Computed values

With LAK on r2SCAN geometries, we obtain for an O atom (bonded to 3 Ga and 1 Zn; 3.45 Å from the defect) at an O vacancy holding one H (charge -1; as H on metal; the missing O was bonded to 3 Ga; nearest metals Ga at 1.4 Å, Zn at 2.0 Å, Ga at 2.3 Å, Zn at 3.0 Å and Ga at 3.2 Å) in amorphous In-Ga-Zn oxide (In:Ga:Zn = 1:2:1) (remark: such values missed their lab check; a learned potential made the glass; metals trap two of the electrons, and in HSE06 such forms are almost never as stable as charge +1; the sign means little, as η is near 1) a ¹⁷O NMR quadrupolar coupling parameter C_Q of -2.12 MHz. With r2SCAN+rVV10 on rev-vdW-DF2 geometries, we obtain for an ordered monolayer of the thiol C10H5F17S (R-SH → RS* + H*, R = 1H,1H,2H,2H-perfluorodecyl, H* on a surface anion) on pristine (001) facet of monoclinic-phase WO3 (molecular coverage 3.69 nm⁻², 2 per periodic cell) (remark: this kind of calculation missed its lab check; such changes were mostly too negative; protons moved, so the layer isn't quite the equation's product) a work function change upon coating (vacuum level shift, no band bending) of -0.47 eV. Calculations on an ordered monolayer of the carboxylic acid C13H10O2 (R-COOH → RCOO* + H*, R = biphenyl-4-yl, H* on a surface anion) on uncoated Cu2O(111) substrate with r2SCAN+rVV10 on rev-vdW-DF2 geometries (remark: this kind of calculation missed its lab check; a non-stoichiometric surface may be more stable; at one density or more, not every molecule is bonded to the surface; at one density or more, protons moved, so the layer isn't quite the equation's product; at one density or more, includes a rearrangement of the surface) yield a packing density with the lower energy per molecule (3.23 vs. 4.84) of 3.23 molecules/nm². With r2SCAN, we obtain for wurtzite GaN alloyed with B at 8.33% of the cation sites (fully relaxed, single Ga44B4N48 SQS) (remark: not checked against measurements) a stiffened longitudinal acoustic velocity along c of 8.27 km/s. With RPBE//r2SCAN+rVV10, we obtain for an initially adsorbate-free β-Ga2O3(010) surface in a rearranged configuration, with O atoms replaced at an areal density of 0.7 nm⁻², each by 2 F (simulation cell with a 1.37 nm² cross-section parallel to the surface) (remark: a rebuilt layer, which a real surface needn't reach) a modification-induced vacuum level shift, measured against the potential deep inside the slab of -0.39 eV. Calculations on gaseous Zn(OtBu) (name: (tert-butoxo)zinc) with ωB97M-V//ωB97X-D3(BJ) yield a Zn 4s contribution to the orbital occupied by the extra electron at the optimized anion geometry of 66 %, an O 2p contribution to the orbital occupied by the extra electron at the optimized anion geometry of 18 %, a weight of the relaxed anion's excess-electron orbital outside the span of the occupied free-atom shells of 10 % and an RMS radius of the excess-electron orbital in the relaxed anion of 2.1 Å. With r2SCAN, we obtain for a Ga atom (neighbours O at 1.84, 1.84 and 1.87 Å; H at 1.61 Å; nearest metal Zn at 3.19 Å; 1.61 Å from the defect) at an O vacancy holding two H (charge 0; as two H on metals; the missing O was bonded to 2 Ga and 1 Zn; nearest metals Zn at 1.9 Å, Ga at 1.9 Å, Ga at 2.1 Å, Ga at 3.0 Å and Ga at 3.1 Å) in amorphous In-Ga-Zn-O (In:Ga:Zn = 1:1:4) (remark: not checked against measurements; a learned potential made the glass; includes a lasting rearrangement of the glass; with the core hole its sign may differ) an initial-state Ga 1s core-level binding energy shift relative to the Ga average in the defect-free film of 0.02 eV and an initial-state Ga 1s core-level shift (CLS) from the same atom's binding energy in the pristine structure of 0.29 eV. With harmonic transition-state theory on rev-vdW-DF2, we obtain for Ru(10-15): cyclo[C(CHCH)CCCHCH]* → cyclo[C(CHC)CCCHCH]* + H* (remark: this method missed its lab check on barriers) a log10 of the forward rate constant in s⁻¹ at 200 °C of 8.7, a log10 of the forward rate constant in s⁻¹ at 300 °C of 9.5, a log10 of the forward rate constant in s⁻¹ at 400 °C of 10.1 and a base-10 logarithm of the per-site reverse rate constant in s⁻¹ at 300 °C and unit coverages of 6.1.